Calculated properties

A Zn atom (neighbours O at 1.92, 2.13 and 2.14 Å; H at 1.64 Å; nearest metal In at 2.95 Å; 1.64 Å from the defect) at an O vacancy holding one H (charge +1; as H on metal; the missing O was bonded to 1 In, 1 Ga and 2 Zn; nearest metals Zn at 1.8 Å, In at 2.2 Å, Zn at 2.3 Å, Zn at 3.0 Å and Ga at 3.1 Å) in melt-quenched amorphous InGaZnO4 (quench rate 3 K/ps) was studied in LAK ΔSCF on r2SCAN geometries (remark: not checked against measurements; a learned potential made the glass; without the cell's charged background, about 0.2 eV higher per unit of positive charge), where its Zn 2p XPS binding energy shift vs. the mean over Zn atoms in the defect-free film equals 0.31 eV.